MACE-MPA-0 (machine-learned potential) run on AgAuLiPO4 [I-4] finished: formation enthalpy = -1.48 eV atom⁻¹
HSE06 run on AgCuAl2S4 [I-42m], Ga substituting for Al, 1 in 8 finished: calculated widest gap in the density of states around EF = 2.406 eV, calculated HOMO-LUMO gap = 2.406 eV
vdW-DF2 run on LiH2SeI [Pmma], As substituting for Se, 1 of 8 replaced (remark: doubtful: it includes the strain energy of another functional's geometry) finished: substitution energy E_sub = 1.17 eV
HSE06 run on AgZn4 [C2/m], (001) surface, 11.6 Å film (remark: doubtful: it includes the strain energy of another functional's geometry) finished: surface energy per unit area = 0.89 J/m²
r2SCAN run on Co8Au [I4/mmm], (001) slab, 7.1 Å thick layer finished: surface energy per unit area = 2.24 J/m²
r2SCAN run on HfAgZn [P-62m], (10-10) slab, 6.7 Å thick layer finished: DOS near EF (about ±0.2 eV) = 0.702 states/eV per atom
PBEsol run on KNaRu2O6 [C2/c] (remark: not the ground state) finished: lowest ω_opt(Γ) (< 0 if imaginary) = 52.28 cm-1
r2SCAN run on CmAs [Fm-3m], (001) slab, 11.6 Å thick layer finished: surface energy per unit area = 0.74 J/m²
r2SCAN run on Al4P3As [Amm2] finished: unit-cell edge length a = 3.905 angstrom, cell parameter along the b axis = 15.62 angstrom, c = 11.04 angstrom
vdW-DF3-opt2 run on CoCuInBi [Pmn2_1] finished: cell volume per atom = 17.7 Å³ per atom
r2SCAN run on alpha′-Ag3In, Ni substituting for Ag, 1 of 24 replaced (remark: doubtful) finished: DOS near EF (about ±0.4 eV) = 0.331 states/eV per atom
r2SCAN run on L12 VRh3, Ta substituting for vanadium, 1 of 8 replaced finished: substitution energy E_sub = -0.81 eV
r2SCAN+rVV10 run on MgLa2Y [I-4m2] finished: DOS near EF (about ±0.2 eV) = 1.407 states/eV per atom, average Fermi velocity = 2.516 10⁵ m/s
LDA run on TaRu6Al5 [C2/m] finished: DOS near EF (about ±0.4 eV) = 0.656 states/eV per atom
r2SCAN run on Mg3CdS3Se [Pmmm] finished: incompressibility = 78 GPa
PET-OMAD-S (machine-learned potential) run on Cs2AgBiCl6 [I4/m], (100) slab, 15.1 Å thick layer finished: surface energy per unit area = 0.20 J/m²